First-principles data

Crystal & Space group & Functional & Bulk modulus B [GPa] \\
\hline
tetragonal ZnAl$_2$GeSb$_4$ & P$\bar{4}$2m, tetragonal & r2SCAN+rVV10 & 56 \\
Be4Se3S & Pmn21 & DFT-r2SCAN & 83 \\
trigonal Sc$_3$C$_2$Br & P$\bar{3}$m1, trigonal & DFT-r2SCAN & 106 \\
CsDySeS & P63mc & r2SCAN+rVV10 & 45 \\